First-principles data

Calculations on Mo_6 on clean NiAl(110) (minimum-energy configuration found, non-reacted with the surface) with r2SCAN+rVV10 (remark: this method missed its lab check; a larger cell may hold a lower, longer shape) yield a −E_form per atom of the adsorbed cluster, relative to isolated adatoms (positive = stable) of 1.52 eV, an energy to remove one atom from the cluster as an isolated adatom of 2.35 eV, an E/atom above the bulk metal of 1.63 eV, a binding energy per atom relative to free atoms (positive = bound) of 4.35 eV and a fragmentation energy into adsorbed clusters of 4 and 2 atoms of 1.47 eV.

With HISS, we obtain for the Si-for-C substitution in the near-interface region of SiO2 on polar-oriented 4H-SiC (in 4H-SiC, 3.0 Å from interface 2 on the C face (000-1) facing SiO2, bonded to 4 Si) (remark: one site in one model; the same calculation in HSE06 missed its lab check) a trap energy ET − EV for the +1/0 transition, with EV of 4H-SiC of 0.45 eV and a trap energy ET − EV for the 0/-2 transition, with EV of 4H-SiC of 3.67 eV.

Calculations on a Ga atom (bonded to 4 O at 1.83 to 1.86 Å) in amorphous Ga-Zn oxide (Ga:Zn = 1:1) (defect-free, quenched sample 2) with r2SCAN with semicore states (remark: such values missed their lab check; a learned potential made the glass; the sign means little, as η is near 1) yield a ⁷¹Ga quadrupolar coupling constant C_Q of 13.4 MHz.

With ωB97X-D3(BJ), we obtain for gaseous RuH2(CO)2⁻ (doublet, anion of: dicarbonyldihydridoruthenium) a distance from central Ru to ligand H of 1.706 Å, a distance from central Ru to ligand C of 1.880 Å, a C–Ru–C angle of 99 degrees, a smallest angle subtended at ruthenium by its carbon and hydrogen neighbours of 89 degrees, a maximum bond angle θ(C-Ru-H) of 172 degrees and a H–Ru–H angle of 83 degrees.